Task: estimate the DFT-r2SCAN result for FeRh5Cu2 (I4/mmm, no. 139).
Answer: magnetic moment 0.00 μB/atom

Task: estimate the DFT-r2SCAN result for V2RuIr5 (Amm2, no. 38).
Answer: (ρλ)_max (worst transport axis) 12.6 ×10⁻¹⁶ Ω m²

Q: What does DFT-r2SCAN give for Pt2Sn (I4/mmm, no. 139)?
A: The average volume of platinum atoms by Bader partitioning is 21.3 Å3 and the average volume of tin atoms by Bader partitioning is 15.3 Å3.

Q: What does r2SCAN with spin–orbit coupling give for AuInSnSe3 (Cmcm)?
A: The r²SCAN bandgap including SOC is 0.35 eV.

Q: What does DFT-r2SCAN give for Mg4IrPd2 (R-3m)?
A: The reflectance at a wavelength of 450 nm is 57 %, the reflectance at a wavelength of 550 nm is 64 %, the reflectance at a wavelength of 633 nm is 66 % and the reflectance at a wavelength of 650 nm is 66 %.

Q: What does DFT-r2SCAN give for LaCuO3 (Pbcm)?
A: The Pugh ratio (K/G) is 2.33, the longitudinal sound velocity v_L is 5.79 km s⁻¹, the S-wave velocity V_S is 3.02 km s⁻¹, the average sound velocity is 3.38 km s⁻¹, the Debye temperature is 419 K and the minimum lattice thermal conductivity is 1.1 W m⁻¹ K⁻¹.

Task: estimate the DFT-HSE06 result for Ca2TiSnSi2O10 (P-1, no. 2).
Answer: calculated direct band gap 5.06 eV, calculated electronic band gap E_g with SOC included 5.05 eV and calculated smallest direct gap including spin–orbit coupling (SOC) 5.06 eV

Q: What does DFT-r2SCAN give for V6Mo5Fe (Immm, no. 71)?
A: The average volume of vanadium atoms by Bader partitioning is 10.7 Å3, the average volume of molybdenum atoms by Bader partitioning is 17.7 Å3 and the average volume of iron atoms by Bader partitioning is 14.9 Å3.

Task: estimate the DFT-r2SCAN result for MoNi4Rh (C2/m, no. 12).
Answer: formation energy from the elements 0.00 eV atom⁻¹

Task: estimate the DFT-r2SCAN result for HfZrIrPd (F-43m, no. 216).
Answer: position of the reflectivity dip 440 nm and reflectivity at the dip 26 %

Task: estimate the DFT-r2SCAN result for Ca2In3Ga2 (C2/m, no. 12).
Answer: hyperbolic bandwidth 0.00 eV and avg. Im ε_inter for λ from 800 to 2500 nm 41

Q: What does DFT-r2SCAN give for SrCa2LaPd (P4/mmm, no. 123)?
A: The Ca quadrupolar coupling constant C_Q (absolute value) is 4.63 MHz, the highest pure quadrupole resonance frequency of calcium is 0.990 MHz, the principal EFG component V_zz at the La site is -6.83 ×10²¹ V/m², the asymmetry parameter η of the La EFG tensor is 0.00, the La quadrupolar coupling constant C_Q (absolute value) is 34.0 MHz and the highest pure quadrupole resonance frequency of lanthanum is 7.29 MHz.

Task: estimate the DFT-r2SCAN result for FeIr4Al5 (P4/mmm, no. 123).
Answer: interband part of Im ε(ω) at a photon energy of 3 eV 11 and interband part of Im ε(ω) at a photon energy of 5 eV 8.5

Task: estimate the DFT-r2SCAN result for La2PdCu3Sb4 (P-4m2, no. 115).
Answer: DOS at E_F with SOC 0.21 per eV per atom

Q: What does DFT-r2SCAN give for CaBiO2Cl (P21/m)?
A: The elastic stiffness C46 is -16.3 GPa.

Task: estimate the r2SCAN+rVV10 result for C10H9ClO2 (P-1, no. 2).
Answer: Pugh ratio (K/G) 2.50, longitudinal sound velocity v_L 3.82 km s⁻¹, S-wave velocity V_S 1.95 km s⁻¹, average sound velocity 2.19 km s⁻¹, Debye temperature 305 K and minimum lattice thermal conductivity 0.95 W m⁻¹ K⁻¹

Q: What does r2SCAN+rVV10 give for Ag3AuI8 (C2/m, no. 12)?
A: The average Ag Bader charge is 0.40 e, the average Au Bader charge is 0.16 e and the average I Bader charge is -0.17 e.

Q: What does r2SCAN+U give for CuNiGe2O6 (C2/c)?
A: The formation energy from the elements is -1.54 eV atom⁻¹.

Q: What does DFT-r2SCAN give for La6Mg22Al (Fm-3m)?
A: The absorption cross section per unit volume of a small sphere in water from 400 to 700 nm is 17 μm²/μm³ and the absorption cross section per unit volume of a small sphere in water from 700 to 1350 nm is 3.2 μm²/μm³.

Q: What does DFT-r2SCAN give for CuAu-ordered InGaP2 (P-4m2)?
A: The effective mass of holes in the a–b plane is 0.36 m_0 and the c-axis hole mass m_h,c is 0.48 m_0.

Task: estimate the DFT-r2SCAN result for BaCr10S16 (P-1).
Answer: energy above the hull (EAH) 0.0 meV per atom, atomisation energy per atom 4.30 eV atom⁻¹ and mass density 3.79 g/cc

Q: What does r2SCAN+U+rVV10 give for CsMnICl2 (R-3m, no. 166)?
A: The mean atomic volume is 33.4 A^3/atom.

Task: estimate the DFT-r2SCAN result for Hf2ZrMn (Cmcm, no. 63).
Answer: mean atomic volume 20.6 A^3/atom

Task: estimate the DFT-r2SCAN result for CaPt5B2 (Immm, no. 71).
Answer: CIELAB lightness 81, a* value 1, CIELAB b* 2 and CIELAB chroma C* 2

Task: estimate the DFT-r2SCAN result for Ba2CaAu4Ge3 (P-4m2).
Answer: formation energy from the elements -0.61 eV atom⁻¹

Task: estimate the DFT-r2SCAN result for PtCuAgAu (P4mm, no. 99).
Answer: principal EFG component V_zz at the Cu site -0.48 ×10²¹ V/m², asymmetry parameter η of the Cu EFG tensor 0.00, Cu quadrupolar coupling constant C_Q (absolute value) 2.54 MHz, highest pure quadrupole resonance frequency of copper 1.27 MHz, principal EFG component V_zz at the Ag site -2.55 ×10²¹ V/m² and asymmetry parameter η of the Ag EFG tensor 0.00

Task: estimate the DFT-r2SCAN result for Sm3InS6 (Pnnm).
Answer: b-axis hole mass m_h,b 0.99 m_0, c-axis hole mass m_h,c 2.2 m_0 and hole effective mass along a 2.5 m_0

Task: estimate the DFT-r2SCAN result for In5Ga2Sn2 (C2/m).
Answer: interband part of Im ε(ω) at a photon energy of 3 eV 9.9 and interband part of Im ε(ω) at a photon energy of 5 eV 2.1

Q: What does r2SCAN+rVV10 give for ordered Cs0.5K0.5Li2Sb (Pmm2, no. 25)?
A: The principal EFG component V_zz at the Cs site is -4.67 ×10²¹ V/m², the asymmetry parameter η of the Cs EFG tensor is 0.87, the Cs quadrupolar coupling constant C_Q (absolute value) is 0.388 MHz, the highest pure quadrupole resonance frequency of cesium is 0.076 MHz, the principal EFG component V_zz at the K site is -0.92 ×10²¹ V/m² and the asymmetry parameter η of the K EFG tensor is 0.37.

Task: estimate the r2SCAN+rVV10 result for Y3MnTe (P21/m).
Answer: DOS at the Fermi level 0.73 per eV per atom

Q: What does DFT-r2SCAN give for BaSrTcO4 (I4mm, no. 107)?
A: The principal EFG component V_zz at the Ba site is -3.56 ×10²¹ V/m², the asymmetry parameter η of the Ba EFG tensor is 0.01, the Ba quadrupolar coupling constant C_Q (absolute value) is 20.3 MHz, the highest pure quadrupole resonance frequency of barium is 10.2 MHz, the principal EFG component V_zz at the Sr site is -2.30 ×10²¹ V/m² and the asymmetry parameter η of the Sr EFG tensor is 0.01.

Task: estimate the DFT-r2SCAN result for K2SnTe3O12 (R-3m).
Answer: VB1–VB2 splitting 0.00 eV